DFT results

At the DFT-PBEsol level, PbCaH$_4$ (No. 31) shows a minimum optical phonon frequency ω$_{min}$ at the Γ point (imaginary modes negative) of 24.15 1/cm.
At the rVV10 level, Pb$_2$SnI$_6$ (No. 164) ((0001) in-plane biaxial strain of +1.5%) shows a minimum optical phonon frequency ω$_{min}$ at the Γ point (imaginary modes negative) of 16.39 1/cm.